Crystal & System & Method & Remark & Energy of the activated complex relative to the reactant in the gas phase [eV] \\
\hline
CH$_3$OH* → CH$_3$O* + H* on Ru(0001) precovered with 9.8 CO/nm² & 1.02 nm² cell & RPBE//rev-vdW-DF2 & the barrier may be too high, as the path starts above the reactants' lowest state; any barrier to entering the layer is left out & 1.20 \\